Calculated properties

Rh4Ir2In2BC [I4/mmm, tetragonal]
functional: PBEsol
bulk modulus K: 243 GPa

AuCoS2 [P63/mmc]
functional: MACE-MPA-0 (machine-learned potential)
bulk modulus K: 92 GPa